- rhombohedral antimony (R-3m): GGA-PBEsol (remark: doubtful: the k-mesh, or the interpolation on it, may be too coarse) electronic density of states near the Fermi level (within about 0.2 eV) 0.072 states/eV per atom